crystal & symmetry & method & result \\
\hline
Cd1 Cl2 F1 Rb1 & P4/mmm & r2SCAN+rVV10 & energy above hull 33 meV/atom; cohesive energy 3.24 eV/atom; density 4.00 g/cm³ \\
Cs1 Cu1 S1 Te2 Zr1 & Cmcm & r2SCAN+rVV10 & energy above hull 28 meV/atom; cohesive energy 4.29 eV/atom; density 5.59 g/cm³; formation energy with spin-orbit coupling -1.128 eV/atom \\
NiRhTaO6 & P42nm & r2SCAN+U & sizes of spin moments (with spin-orbit coupling, Ni) 1.61 μB; sizes of spin moments (with spin-orbit coupling, Rh) 0.76 μB \\
Ba2 In3 Mg1 Pt2 & Cm & r2SCAN & mean Bader basin volume (Ba) 28.3 Å³; mean Bader basin volume (Mg) 10.4 Å³; mean Bader basin volume (Pt) 31.9 Å³; mean Bader basin volume (In) 27.8 Å³ \\
Ge2 Pd1 Sc3 Zn3 & P-62m & r2SCAN & interband ε2 (0.5 eV) 22; interband ε2 (0.75 eV) 42; interband ε2 (1 eV) 27; interband ε2 (1.25 eV) 23; interband ε2 (1.5 eV) 17; interband ε2 (2 eV) 19 \\
LaNiSi3 & I4mm & r2SCAN & shear modulus 72.9 GPa; Young's modulus 180 GPa; Poisson ratio 0.24; density 5.52 g/cm³; hydrostatic bulk modulus 115 GPa; universal anisotropy index 0.11 \\
Ni1 Pt1 Zn2 & I4/mmm & r2SCAN & shear modulus 61.7 GPa; Young's modulus 166 GPa; Poisson ratio 0.35; density 12.3 g/cm³; hydrostatic bulk modulus 182 GPa; universal anisotropy index 1.5 \\
Pt1 Rh2 Zn1 & I-4m2 & HSE06 & computed band gap 0.00 eV \\
Cu1 F6 Fe1 & R-3 & r2SCAN+U & effective density of valence states at 300 K 2.4e+20 per cm³; distance to the next valence band of its spin 0.09 eV; distance to the valence top of the other spin 0.25 eV \\
Ba3 Sn2 Zn4 & C2/m & r2SCAN & bulk modulus 36 GPa \\
CrSb2F & I4/mmm & r2SCAN & net magnetic moment 0.00 μB/atom \\
Rb2YbNb2O7 & I4/mmm & r2SCAN & volume 14.8 Å³/atom \\